Computed values

| crystal | space group | method | remark | ΔH_mix relative to In6P2As3Sb (Pmm2) and Al6P2As3Sb (Pmm2) [meV per atom] |
|---|---|---|---|---|
| In3Al3P2As3Sb | Pmm2 | PBEsol+D3(BJ) | doubtful: it includes the strain energy of another functional's geometry | 10.58 |